DFT results

Within DFT (LDA), neutral V_{Se} in AuCsSe₂S [C2/c, monoclinic] (relative to the pure elements, supercell of 30 atoms) (remark: doubtful: it includes the strain energy of another functional's geometry) is found to have a formation energy of 0.5 eV. Within r²SCAN+rVV10, a neutral Ge-on-Ni antisite in LaNiRuGe2 [I-4m2] (25-atom cell, from the pure elements) is found to have a formation energy of 1.6 eV. Within PBEsol+DMFT, CoKCl₃ [P6₃/mmc, hexagonal] is found to have a highest long-lived on-site d-electron moment in the paramagnetic (PM) phase of 2.881 μB and a largest equal-time local magnetic moment of any d shell of 2.902 μB. Within DFT-r2SCAN, a (0001) slab of Sn₄Ni₂Pd [R3̄m, rhombohedral] (slab thickness = 8.9 Å) is found to have an electronic DOS in a window of about ±0.2 eV centered on the Fermi energy of 0.531 states/eV per atom. Within HISS, a (001) slab of ordered PbS₀.₅Te₀.₅ [C2/m, monoclinic] (slab thickness = 14.3 Å) is found to have a theoretical smallest direct gap of 1.080 eV. Within DFT-PBEsol, Pd₅Ti₃ [P4/mmm, tetragonal] is found to have an electronic DOS in a window of about ±0.4 eV centered on the Fermi energy of 0.769 states/eV per atom. In₈FeY₂ [Cmmm, orthorhombic] was studied in DFT-PBEsol (remark: not the ground state; doubtful), where its electronic DOS in a window of about ±0.4 eV centered on the Fermi energy equals 0.532 states/eV per atom. Within DFT-HSE06, a (010) slab of Hg₂MgSSe₂ [Cmc2₁, orthorhombic] (slab thickness = 10.9 Å) is found to have an electron affinity χ of 4.4 eV. A (110) slab of VMgO₃ [Cmcm, orthorhombic] (slab thickness = 4.7 Å) was studied in N12-SX, where its electron affinity χ equals 2.2 eV. A (010) slab of HgGeSe [P2₁/m, monoclinic] (slab thickness = 5.9 Å) was studied in DFT-r2SCAN, where its electron affinity χ equals 4.1 eV. Within LDA+U, PuSrO₄ [R3̄m, rhombohedral] (remark: doubtful) is found to have an electronic DOS in a window of about ±0.2 eV centered on the Fermi energy of 0.280 states/eV per atom and a spin polarization near the Fermi level of 100 %. Within GAM, Al₂Cu₃NiHf₂ [P3m1, trigonal] is found to have an electronic DOS in a window of about ±0.2 eV centered on the Fermi energy of 0.469 states/eV per atom.